Simulation summary

r2SCAN+rVV10 predicts that the reaction O-H* + MoCl5 → O-MoCl4* + HCl at a full inhibitor layer of bis(dimethylamino)dimethylsilane (bound by SiMe2(NMe2)2 + H* → SiC4H12N* + C2H7N; 1.7 per nm²), less one molecule per cell, on OH-terminated amorphous HfO2 (6.7 OH nm⁻²) (surface cell area 1.19 nm²) (remark: not checked against measurements; an unconfirmed saddle; one patch of a glass that a learned potential made) has a transition-state energy referenced to the reactants at infinite separation of -1.47 eV and a ΔETS = ETS(with inhibitor) − ETS(without inhibitor), best site on each surface of 0.47 eV.